## isolated system of one neutral chromium atom and one neutral niobium atom, energetically lowest electronic state obtained
scalar-relativistic r²SCAN results
highest occupied orbital energy (0.6 Å apart): -2.58 eV
highest occupied orbital energy (0.7 Å apart): -2.92 eV
highest occupied orbital energy (0.8 Å apart): -3.14 eV
highest occupied orbital energy (0.9 Å apart): -3.04 eV
highest occupied orbital energy (1 Å apart): -2.99 eV
highest occupied orbital energy (1.1 Å apart): -3.00 eV

## isolated system of one neutral cadmium atom and one neutral indium atom, energetically lowest electronic state obtained
scalar-relativistic r²SCAN results
highest occupied orbital energy (2.4 Å apart): -3.63 eV
highest occupied orbital energy (2.6 Å apart): -3.49 eV
highest occupied orbital energy (2.8 Å apart): -3.37 eV

## an isolated pair of neutral Pd and Os atoms, lowest electronic state found
scalar-relativistic r²SCAN results
highest occupied orbital energy (0.4 Å apart): -4.87 eV
highest occupied orbital energy (0.45 Å apart): -4.19 eV
highest occupied orbital energy (0.5 Å apart): -3.92 eV
highest occupied orbital energy (0.6 Å apart): -4.73 eV
highest occupied orbital energy (0.7 Å apart): -4.66 eV
highest occupied orbital energy (0.8 Å apart): -4.38 eV

## isolated system of one neutral potassium atom and one neutral xenon atom, energetically lowest electronic state obtained
scalar-relativistic r²SCAN results
highest occupied orbital energy (2 Å apart): -2.40 eV
highest occupied orbital energy (2.2 Å apart): -2.35 eV
highest occupied orbital energy (2.4 Å apart): -2.32 eV
highest occupied orbital energy (2.6 Å apart): -2.31 eV
highest occupied orbital energy (2.8 Å apart): -2.31 eV
highest occupied orbital energy (3 Å apart): -2.33 eV

## isolated system of one neutral aluminum atom and one neutral chlorine atom, energetically lowest electronic state obtained
scalar-relativistic r²SCAN results
highest occupied orbital energy (0.4 Å apart): -7.23 eV
highest occupied orbital energy (0.45 Å apart): -5.44 eV
highest occupied orbital energy (0.5 Å apart): -4.91 eV
highest occupied orbital energy (0.6 Å apart): -3.42 eV
highest occupied orbital energy (0.7 Å apart): -4.05 eV
highest occupied orbital energy (0.8 Å apart): -3.72 eV

## isolated system of one neutral lithium atom and one neutral niobium atom, energetically lowest electronic state obtained
scalar-relativistic r²SCAN results
highest occupied orbital energy (0.8 Å apart): -4.93 eV
highest occupied orbital energy (0.9 Å apart): -4.85 eV
highest occupied orbital energy (1 Å apart): -4.74 eV
highest occupied orbital energy (1.1 Å apart): -4.65 eV
highest occupied orbital energy (1.2 Å apart): -4.56 eV
highest occupied orbital energy (1.3 Å apart): -3.55 eV

## isolated system of one neutral titanium atom and one neutral germanium atom, energetically lowest electronic state obtained
scalar-relativistic r²SCAN results
highest occupied orbital energy (0.25 Å apart): -5.67 eV
highest occupied orbital energy (0.3 Å apart): -4.61 eV
highest occupied orbital energy (0.35 Å apart): -4.19 eV
highest occupied orbital energy (0.4 Å apart): -4.69 eV
highest occupied orbital energy (0.45 Å apart): -4.89 eV
highest occupied orbital energy (0.5 Å apart): -4.00 eV

## isolated system of one neutral phosphorus atom and one neutral platinum atom, energetically lowest electronic state obtained
scalar-relativistic r²SCAN results
highest occupied orbital energy (0.6 Å apart): -6.57 eV
highest occupied orbital energy (0.7 Å apart): -6.30 eV
highest occupied orbital energy (0.8 Å apart): -5.58 eV
highest occupied orbital energy (0.9 Å apart): -5.09 eV
highest occupied orbital energy (1 Å apart): -5.62 eV
highest occupied orbital energy (1.1 Å apart): -5.20 eV

## isolated system of one neutral phosphorus atom and one neutral xenon atom, energetically lowest electronic state obtained
scalar-relativistic r²SCAN results
highest occupied orbital energy (2 Å apart): -4.02 eV
highest occupied orbital energy (2.2 Å apart): -4.10 eV
highest occupied orbital energy (2.4 Å apart): -4.18 eV
highest occupied orbital energy (2.6 Å apart): -4.42 eV
highest occupied orbital energy (2.8 Å apart): -5.04 eV
highest occupied orbital energy (3 Å apart): -5.54 eV

## isolated system of one neutral carbon atom and one neutral cobalt atom, energetically lowest electronic state obtained
scalar-relativistic r²SCAN results
highest occupied orbital energy (0.35 Å apart): -4.72 eV
highest occupied orbital energy (0.4 Å apart): -4.73 eV
highest occupied orbital energy (0.45 Å apart): -4.72 eV
highest occupied orbital energy (0.5 Å apart): -4.69 eV
highest occupied orbital energy (0.6 Å apart): -3.59 eV
highest occupied orbital energy (0.7 Å apart): -3.53 eV

## isolated system of one neutral potassium atom and one neutral rhenium atom, energetically lowest electronic state obtained
scalar-relativistic r²SCAN results
highest occupied orbital energy (1.3 Å apart): -3.86 eV
highest occupied orbital energy (1.4 Å apart): -3.76 eV
highest occupied orbital energy (1.5 Å apart): -3.94 eV
highest occupied orbital energy (1.6 Å apart): -3.82 eV
highest occupied orbital energy (1.8 Å apart): -3.73 eV
highest occupied orbital energy (2 Å apart): -3.45 eV

## isolated system of one neutral cobalt atom and one neutral copper atom, energetically lowest electronic state obtained
scalar-relativistic r²SCAN results
highest occupied orbital energy (0.6 Å apart): -5.43 eV
highest occupied orbital energy (0.7 Å apart): -5.50 eV
highest occupied orbital energy (0.8 Å apart): -5.30 eV
highest occupied orbital energy (0.9 Å apart): -5.08 eV
highest occupied orbital energy (1 Å apart): -4.36 eV
highest occupied orbital energy (1.1 Å apart): -3.90 eV

## isolated system of one neutral manganese atom and one neutral niobium atom, energetically lowest electronic state obtained
scalar-relativistic r²SCAN results
highest occupied orbital energy (1.2 Å apart): -3.80 eV
highest occupied orbital energy (1.3 Å apart): -3.87 eV
highest occupied orbital energy (1.4 Å apart): -3.97 eV
highest occupied orbital energy (1.5 Å apart): -4.09 eV
highest occupied orbital energy (1.6 Å apart): -4.27 eV
highest occupied orbital energy (1.8 Å apart): -4.13 eV

## isolated system of one neutral magnesium atom and one neutral strontium atom, energetically lowest electronic state obtained
scalar-relativistic r²SCAN results
highest occupied orbital energy (1.8 Å apart): -3.07 eV
highest occupied orbital energy (2 Å apart): -2.91 eV
highest occupied orbital energy (2.2 Å apart): -2.69 eV
highest occupied orbital energy (2.4 Å apart): -3.19 eV
highest occupied orbital energy (2.6 Å apart): -2.94 eV
highest occupied orbital energy (2.8 Å apart): -2.75 eV

## isolated system of one neutral magnesium atom and one neutral titanium atom, energetically lowest electronic state obtained
scalar-relativistic r²SCAN results
highest occupied orbital energy (1.6 Å apart): -2.91 eV
highest occupied orbital energy (1.8 Å apart): -3.03 eV
highest occupied orbital energy (2 Å apart): -3.37 eV
highest occupied orbital energy (2.2 Å apart): -3.52 eV
highest occupied orbital energy (2.4 Å apart): -3.60 eV
highest occupied orbital energy (2.6 Å apart): -3.45 eV

## isolated system of one neutral technetium atom and one neutral cadmium atom, energetically lowest electronic state obtained
scalar-relativistic r²SCAN results
highest occupied orbital energy (1.4 Å apart): -3.74 eV
highest occupied orbital energy (1.5 Å apart): -3.91 eV
highest occupied orbital energy (1.6 Å apart): -4.09 eV
highest occupied orbital energy (1.8 Å apart): -3.82 eV
highest occupied orbital energy (2 Å apart): -3.60 eV
highest occupied orbital energy (2.2 Å apart): -4.11 eV

## isolated system of one neutral zinc atom and one neutral iridium atom, energetically lowest electronic state obtained
scalar-relativistic r²SCAN results
highest occupied orbital energy (1.4 Å apart): -4.74 eV
highest occupied orbital energy (1.5 Å apart): -4.38 eV
highest occupied orbital energy (1.6 Å apart): -4.24 eV
highest occupied orbital energy (1.8 Å apart): -4.29 eV
highest occupied orbital energy (2 Å apart): -4.73 eV
highest occupied orbital energy (2.2 Å apart): -4.92 eV

## isolated system of one neutral aluminum atom and one neutral antimony atom, energetically lowest electronic state obtained
scalar-relativistic r²SCAN results
highest occupied orbital energy (1.2 Å apart): -6.98 eV
highest occupied orbital energy (1.3 Å apart): -6.78 eV
highest occupied orbital energy (1.4 Å apart): -6.56 eV
highest occupied orbital energy (1.5 Å apart): -6.33 eV
highest occupied orbital energy (1.6 Å apart): -6.11 eV
highest occupied orbital energy (1.8 Å apart): -5.70 eV

## an isolated pair of neutral Mn and Tc atoms, lowest electronic state found
scalar-relativistic r²SCAN results
highest occupied orbital energy (0.25 Å apart): -4.58 eV
highest occupied orbital energy (0.3 Å apart): -7.33 eV
highest occupied orbital energy (0.35 Å apart): -7.18 eV
highest occupied orbital energy (0.4 Å apart): -5.75 eV
highest occupied orbital energy (0.45 Å apart): -4.02 eV
highest occupied orbital energy (0.5 Å apart): -3.56 eV

## an isolated pair of neutral Sr and Cd atoms, lowest electronic state found
scalar-relativistic r²SCAN results
highest occupied orbital energy (2.2 Å apart): -3.12 eV
highest occupied orbital energy (2.4 Å apart): -2.93 eV
highest occupied orbital energy (2.6 Å apart): -2.77 eV
highest occupied orbital energy (2.8 Å apart): -3.20 eV
highest occupied orbital energy (3 Å apart): -3.26 eV
highest occupied orbital energy (3.25 Å apart): -3.33 eV

## isolated system of one neutral germanium atom and one neutral ruthenium atom, energetically lowest electronic state obtained
scalar-relativistic r²SCAN results
highest occupied orbital energy (0.3 Å apart): -4.02 eV
highest occupied orbital energy (0.35 Å apart): -5.03 eV
highest occupied orbital energy (0.4 Å apart): -5.35 eV
highest occupied orbital energy (0.45 Å apart): -5.46 eV
highest occupied orbital energy (0.5 Å apart): -3.97 eV
highest occupied orbital energy (0.6 Å apart): -4.36 eV

## isolated system of one neutral zirconium atom and one neutral mercury atom, energetically lowest electronic state obtained
scalar-relativistic r²SCAN results
highest occupied orbital energy (2.4 Å apart): -3.66 eV
highest occupied orbital energy (2.6 Å apart): -3.59 eV
highest occupied orbital energy (2.8 Å apart): -3.52 eV

## isolated system of one neutral selenium atom and one neutral molybdenum atom, energetically lowest electronic state obtained
scalar-relativistic r²SCAN results
highest occupied orbital energy (1.3 Å apart): -3.78 eV
highest occupied orbital energy (1.4 Å apart): -4.26 eV
highest occupied orbital energy (1.5 Å apart): -4.35 eV
highest occupied orbital energy (1.6 Å apart): -4.38 eV
highest occupied orbital energy (1.8 Å apart): -3.73 eV
highest occupied orbital energy (2 Å apart): -4.10 eV

## isolated system of one neutral bromine atom and one neutral antimony atom, energetically lowest electronic state obtained
scalar-relativistic r²SCAN results
highest occupied orbital energy (1.3 Å apart): -3.76 eV
highest occupied orbital energy (1.4 Å apart): -3.86 eV
highest occupied orbital energy (1.5 Å apart): -3.97 eV
highest occupied orbital energy (1.6 Å apart): -4.10 eV
highest occupied orbital energy (1.8 Å apart): -4.42 eV
highest occupied orbital energy (2 Å apart): -4.77 eV